The complex formed by a Ga dopant on a Sn site and an interstitial H atom in rutile SnO2 (charge +1, spin 1/2, about C1 symmetry, nucleus: Sn with 6 O at 2.00 to 2.18 Å, 2.18 Å from the atom with the most spin) was studied in PBEsol on HSE06 geometries, where its site spin magnetisation (Voronoi-cell integration) equals -0.005 electrons.
Within ωB97M-V/SMD//B3LYP-D4 with 12 explicit outer waters, aqueous [Pt(C10H12N2O8)]²⁻ (square planar, singlet, ligand bound by 2 amine N and 2 carboxyl O; ligand, in any protonation state: ethylenediaminetetraacetate) is found to have a total outer-water charge (IAO) of -0.69 e.
V_SiH_3 near the interface of amorphous SiO2 on amorphous InGaZnO4 (1.8 Å from interface 1 on the amorphous SiO2 side) was studied in HSE06 hybrid DFT (remark: one site in one model), where its M_tot (spin) for charge state +1 equals 0.00 μ_B.
Within ωB97X-D3(BJ), gaseous NbCl5(SMe2)⁻ (doublet, anion of: pentachloro(dimethyl sulfide)niobium) is found to have a maximum Cl-Nb-S angle of 178 degrees.
the reaction chd* → cyclo[CH2CHCHCHCHCH]* + H* on Mo(110) precovered with 5.3 I per nm² (1.12 nm² cell, chd: 1,3-cyclohexadiene) was studied in harmonic transition-state theory on optB88-vdW//rev-vdW-DF2 (remark: the same calculation in rev-vdW-DF2 missed its lab check on clean surfaces' barriers; the layer rearranges into a higher form than its reference, and a lower one may exist; any barrier to entering the layer is left out; may be too fast, as any rise to the separated fragments isn't counted), where its log10 γ (reaction probability per gas-phase collision with the surface, no blocking by the layer, 300 °C) equals -4.8.
non-polar orthorhombic (Pbcn) HfO2 with Sr on 3.12% of the cation sites, compensating vacancies on 1.56% of the O sites and uncompensated vacancies on 3.12% of the O sites (fully relaxed Hf31SrO61 supercell, one special quasi-random structure) was studied in r2SCAN meta-GGA (remark: not checked against measurements; an electronic state is unsure), where its calculated energy band gap (counting any defect levels) equals 1.23 eV.
An interstitial Ru atom in 4H-SiC (4H polytype, charge -1, spin 1/2, about C1 symmetry, nucleus: C with 4 Si at 1.80 to 2.02 Å and 1 Ru at 2.17 Å, 2.17 Å from the atom with the most spin) was studied in HSE06 hybrid DFT, where its ¹³C hyperfine tensor eigenvalue with the smallest absolute value equals -0.94 MHz, its A(¹³C) principal value (second largest in magnitude) equals -2.42 MHz, its largest-magnitude principal value of the ¹³C hyperfine tensor equals 10.3 MHz and its core polarisation term of the ¹³C isotropic HFCC equals -4.12 MHz.
Within HISS, an O vacancy near the interface of SiO2 on Ge(001) (0.5 Å into the amorphous SiO2 from interface 1, total charge 0, reaction: Si-Ge + H2O → Si-OH + H-Ge) (remark: one path at one site in one model; may include a change elsewhere in the stack; not checked against measurements) is found to have an initial-state energy relative to the isolated neutral site and gas-phase H2O of -0.23 eV and a final-state energy relative to the isolated neutral site and gas-phase H2O of -0.79 eV.
Within collision-limit rate theory on ωB97M-V//ωB97X-D3(BJ), the gas-phase reaction Mo(NH2)2Cl2 + NH3 → Mo(NH2)3Cl + HCl (remark: this method missed its lab check on rates; no saddle was found, and the real rate may be far lower; the pair may be trapped as a complex) is found to have an upper bound on log10(reaction probability per collision) at 100 °C (high-pressure limit) of -10.4, an upper bound on log10(reaction probability per collision) at 200 °C (high-pressure limit) of -8.2, an upper bound on log10(reaction probability per collision) at 300 °C (high-pressure limit) of -6.8 and an upper bound on log10(reaction probability per collision) at 400 °C (high-pressure limit) of -5.8.
the aqueous cleavage of the Si-N bond of Si(NH2)2(OH)-NHSiH3 (a cluster model of silicon nitride) by NH2OH attacking through its O (with 3 extra explicit water molecules and 1 M etchant, via an associative route other than the lowest route identified) was studied in r2SCAN-D4/SMD//B3LYP-D4 (remark: this method missed its lab check; ωB97M-V's Si-N barriers are far below those from measured etch rates), where its largest free energy barrier at 25 °C measured from the reactants or any preceding minimum equals 51.7 kJ mol⁻¹.
The complex formed by a C dopant on a Si site and an O vacancy defect in alpha-quartz SiO2 in P3_221 (overall spin moment 0 μB when the defect charge is 0, 1 μB when it is -1, metastable arrangement when it is -1) was studied in DD-r2SCAN (remark: such values missed their lab check), where its Franck–Condon energy EFC in final charge state 0, from the ground-state geometry of initial charge state -1 equals 2.24 eV, its S (q = 0, from the q = -1 geometry) equals 80, its effective vibrational energy ħΩ of the charge 0 state along the 0/-1 configuration coordinate equals 25 meV, its effective vibrational energy ħΩ of the charge -1 state along the 0/-1 configuration coordinate equals 25 meV and its emission linewidth at 0 K for hole capture by the -1 charge state equals 0.66 eV.
The band of the bend of SiH bonded to three Si (4 modes per cell) at the reacting site before the step O-H* + O-MoO2Cl* → (O)2MoO2* + HCl (earlier: MoO2Cl2 binds at O-H and loses Cl as HCl) on silicon (100)-(2×1) surface with one OH group and one hydrogen atom per dimer and the groups lined up on one side of the row (1.2 nm² supercell) was studied in rev-vdW-DF2 (remark: not checked against measurements), where its out-of-plane IR intensity per cell equals 0.7 km/mol.
Within rev-vdW-DF2, a single Sb adatom on θ-TaN(0001), with a full layer of NH in the places of the next N (remark: not checked against measurements; an idealized termination) is found to have an adatom adsorption energy, E_ads = E(slab+atom) − E(slab) − E(atom) of -1.051 eV.
ZrO2 with the monoclinic P21/c structure and dual cation substitution by Ca (6.25%) and Mo (6.25%) (fully relaxed Zr28Ca2Mo2O64 supercell, one special quasi-random structure) was studied in HSE06 on r2SCAN+rVV10 geometries (remark: not checked against measurements), where its calculated energy band gap (counting any defect levels) equals 3.16 eV.
A surface O atom (bonded to 2 Hf, and to Hf of the adsorbate; 0.5 Å below the adsorbate-free surface's top heavy atom; one of 3 alike) beside the adsorbed product of the step O-H* + O-HfCl3* → (O)2HfCl2* + HCl (earlier: HfCl4 binds at O-H and loses Cl as HCl) on hydroxylated (001) face of monoclinic-phase HfO2 bearing 7.6 bridging OH groups per square nanometer (surface coverage 0.95 nm⁻²) was studied in r2SCAN ΔSCF on r2SCAN+rVV10 geometries (remark: its lab check passed, but had no case like this; the product may have lower forms), where its O 1s binding energy (referenced to the vacuum level of the adsorbate-free surface, calibrated to one measured line) equals 535.56 eV, its O 1s core-level shift with respect to the substrate line equals 0.26 eV, its O 1s BE shift from the substrate line (initial-state part only) equals 0.14 eV and its final-state relaxation term in BE(O 1s) − BE(substrate O 1s) equals 0.12 eV.
Within r2SCAN+rVV10, the etch step CH3Cl(g) → CH3 (on 1 As) + Cl (on 1 In) (CH3Cl breaking its C-Cl bond) on bare InAs(110) (1.57 nm² cell) (remark: its k-points omit Γ, so the gap may be too wide) is found to have an E_HOMO − E_vac of the slab before reaction of -5.40 eV and a position of the slab's lowest empty level prior to reaction, with the vacuum level set to zero of -3.72 eV.
the first intermediate in the aqueous cleavage of the Ge-O bond of Ge(OH)3-OSiH3 (a cluster model of SiGe's oxide) by acid hydrolysis with H3O⁺ (4 further explicit waters, etchant at 1 mol/L, associative path; at this point: adduct) was studied in B3LYP-D4/C-PCM, where its Ge–O_LG distance (LG: leaving group) equals 1.841 Å.
gaseous CuCl(PMe3) (name: chloro(trimethylphosphine)copper) was studied in CCSD(T)//ωB97X-D3(BJ) (remark: not checked against measurements; the ion is at best metastable; a dipole-bound anion wouldn't show in this basis), where its adiabatic electron affinity equals -0.62 eV.
the gas-phase dissociation SeMe(NiPr2)⁺ → Se(NiPr2)⁺ + CH3 was studied in ωB97M-V//ωB97X-D3(BJ) (remark: not checked against measurements; the ion is at best metastable), where its dissociation energy D_0 equals 2.47 eV.
Within r2SCAN molecular dynamics, the recoil ejection of Si from the surface of restructured bare β-Si3N4(0001) surface (PKA: Si with 3 Si–N bonds to the surface, depth from topmost atom: 0.66 Å, direction: outward normal, cell: 1.50 nm², temperature: 0 K) (remark: not checked against measurements) is found to have an estimated final outward KE of escaped SiN following a recoil of 17.81 eV of 1.39 eV and an estimated final outward KE of escaped SiN following a recoil of 18.88 eV of 2.05 eV.
Within r2SCAN meta-GGA, O interstitial near the Si(001) interface with Al2O3 (0.6 Å into the Si from interface 2, the lower (001) face of Si against Al2O3, bonded to 2 Si at charge 0, bonded to 2 Al at charge -2) (remark: one site in one model; shallow levels aren't counted) is found to have a charge state of lowest formation energy over the whole Si band gap of 0.00 e.
Within r2SCAN+rVV10, zinc blende GaN co-doped with 12.5% Zn and 12.5% Sn on the cation sites (fully relaxed Ga36Zn6Sn6N48 supercell, one special quasi-random structure) is found to have a cell volume normalised by the number of cation sites of 23.63 Å^3.
Within HSE06 on r2SCAN geometries, a Ga atom (bonded to 4 O; 3.56 Å from the defect) at an O vacancy (charge +2; the missing O was bonded to 2 Ga and 1 Zn; nearest metals Zn at 2.2 Å, Ga at 2.7 Å, Ga at 3.3 Å, Ga at 3.5 Å and Zn at 3.5 Å) in amorphous Ga-Zn mixed oxide with a molar Ga-to-Zn ratio of 2:1 (remark: such values missed their lab check; a learned potential made the glass) is found to have a ⁷¹Ga quadrupolar coupling constant C_Q of -12.4 MHz.
Within PBEsol on r2SCAN+rVV10 geometries, Gd substituting for Zr at the 180° domain wall on (100) in ferroelectric orthorhombic (Pca2_1) ZrO2 (unflipped tetragonal distortion, zero polar-layer shift across the wall, q = -1, defect at x = 0, y = 0, z = 0 of the nonpolar parent cell, areal density 1/(51 Å²) on the wall) (remark: not checked against measurements; the fixed cell favours places midway through a step; uncorrected for its images' field, which can attract the wall) is found to have a binding energy between defect and domain wall, Eb > 0 for attraction of 0.073 eV.